DFT results

When Ag2AlCo4Sn in No. 123 ((1+1) SL) is calculated with MS0 (remark: doubtful: it includes the strain energy of another functional's geometry), the ΔE_f is 0.02 eV per atom.
When SnSiO4 in I-4m2 is calculated with DFT (LDA) (remark: doubtful: it includes the strain energy of another functional's geometry), the ΔE_f is -2.33 eV per atom.
When CoIrW2 in No. 51 ((1+1) SL) is calculated with PET-OMat-S (machine-learned potential), the ΔE_f is -0.11 eV per atom.
We ran rev-vdW-DF2 on WMoAsPBr2 in P3m1 (1 + 1 superlattice) and found that its ΔE_f is -0.21 eV per atom.
We ran DFT-PBEsol on AgAuAl2 in Pm (3 + 3 superlattice) and found that its ΔE_f is -0.26 eV per atom.
When AlB2CuNi in No. 65 ((2+2) SL) is calculated with PET-OMat-S (machine-learned potential), the ΔE_f is 0.01 eV per atom.
When α-Ta2C in P-3m1 is calculated with rVV10, the ΔE_f is -0.58 eV per atom. When it is measured, the formation enthalpy is -47.2 kcal/mol (298 K).
We ran MS2 on BrCl2Rb in No. 166 (remark: doubtful: it includes the strain energy of another functional's geometry) and found that its ΔE_f is -1.18 eV per atom. Experiment gives BrCl2Rb (phase not stated) a formation enthalpy of -116.2 kcal/mol (298 K).
When Mg2ScN in R-3m is calculated with hybrid DFT (HSE06), the ΔE_f is -0.30 eV per atom.
When NbMoW6 in Pmmm (1 + 1 superlattice) is calculated with r2SCAN+rVV10+SOC (remark: doubtful: it includes the strain energy of another functional's geometry), the ΔE_f is -0.02 eV per atom.
We ran BLYP on Cd3MgS2Se2 in No. 160 ((4+4) SL) (remark: doubtful: it includes the strain energy of another functional's geometry) and found that its ΔE_f is -0.92 eV per atom.
When As2Au3CsKRb in No. 160 ((1+1) SL) is calculated with rSCAN (remark: doubtful: it includes the strain energy of another functional's geometry), the ΔE_f is -0.57 eV per atom.
When CoCrGe in No. 194 is calculated with DFT (LDA), the ΔE_f is -0.10 eV per atom.
We ran r2SCAN+SOC on A15 SiV3 in No. 223 and found that its ΔE_f is -0.51 eV per atom. As measured, it has a formation enthalpy of -36.9 kcal/mol (298 K).
When FeMnNi4Si2 in No. 123 is calculated with vdW-DF-cx (remark: doubtful: it includes the strain energy of another functional's geometry), the ΔE_f is -0.35 eV per atom.
We ran vdW-DF-cx on AsO6SbU in No. 8 ((1+1) SL) (remark: doubtful: it includes the strain energy of another functional's geometry) and found that its ΔE_f is -2.15 eV per atom.
When Cr4In in No. 87 is calculated with DFT (r2SCAN) (remark: not the ground state; doubtful), the ΔE_f is 0.49 eV per atom.
When CuHgMn2Zn6Zr2 in No. 160 ((2+2) SL) is calculated with DFT (r2SCAN), the ΔE_f is -0.14 eV per atom.
When CuNiPdTa in No. 25 ((2+2) SL) is calculated with MS-PBEl (remark: doubtful: it includes the strain energy of another functional's geometry), the ΔE_f is -0.23 eV per atom.
We ran DFT (LDA) on Al4Mg4SiZn in No. 51 ((2+2) SL) (remark: doubtful: it includes the strain energy of another functional's geometry) and found that its ΔE_f is 0.10 eV per atom.
We ran DFT (r2SCAN) on CaGa8La2Mg in No. 115 ((2+2) SL) and found that its ΔE_f is -0.42 eV per atom.
When Ti3Nb3Si2 in P21/m (2 + 2 superlattice) is calculated with DFT (r2SCAN), the ΔE_f is -0.36 eV per atom.
We ran PET-OMat-S (machine-learned potential) on As2Nb2SiSn in No. 115 ((1+1) SL) and found that its ΔE_f is -0.31 eV per atom.
We ran DFT-PBEsol on OsMnSn4 in I422 and found that its ΔE_f is -0.03 eV per atom.